Simulation summary

- (La, W) co-doped anatase TiO₂ (2 La_Ti + 1 W_Ti in 8 f.u.), lowest-energy config. found, stress σ = 0, s.g. P1, ideal anatase axes a ≤ b: PBEsol on r2SCAN+rVV10 geometries (remark: this method missed its lab check; the anatase cell is probably only metastable; the anatase cell is partly reconstructed) optical dielectric constant along the b axis 4.94